DFT results

## (110) surface of molybdenum carrying 0.9 F per nm² on the terrace, etch step *MoF3 + *F → MoF4(g) (the Mo is an adatom, and takes F from the terrace), lateral cell area of 1.12 nm²
rev-vdW-DF2//r²SCAN+rVV10 results
remark: not checked against measurements; its electronic state is in doubt; the open-shell product is less sure; the path was followed in a higher electronic state
reaction energy of the product desorption step: 3.97 eV